DFT results

We ran HSE on Sr replacing Hf (Sr_Hf) in Co2HfSi2 (#139) (substituted fraction x = 1/5) and found that its density of states N(E) averaged over approximately EF ± 0.4 eV is 0.272 states/eV per atom. We ran optPBE-vdW on Cd replacing Pt (Cd_Pt) in NbPt2 (#71) (substituted fraction x = 1/18) and found that its density of states N(E) averaged over approximately EF ± 0.4 eV is 0.562 states/eV per atom.